## Sc3Al3SiN5 [Cm], close pair
PBEsol results
remark: doubtful: the cells may differ in a second way, such as a distortion that only some of them made, so their differences needn't come from the stated change
interaction energy of the pair (negative for attraction): -4.518 eV

## triclinic Li₃Ta₃O₈N [P1̄], dopants on nearby sites
r2SCAN results
interaction energy of the pair (negative for attraction): -1.930 eV

## AgPd11Cu4B2 [Pm], far pair
PET-MAD-S 1.6 (machine-learned potential) results
remark: doubtful: the cells may differ in a second way, such as a distortion that only some of them made, so their differences needn't come from the stated change
interaction energy of the pair (negative for attraction): 0.021 eV

## triclinic CuPd₇Ag₁₀ [P1̄], dopants on nearby sites
HISS results
remark: doubtful: it includes the strain energy of another functional's geometry
interaction energy of the pair (negative for attraction): 0.099 eV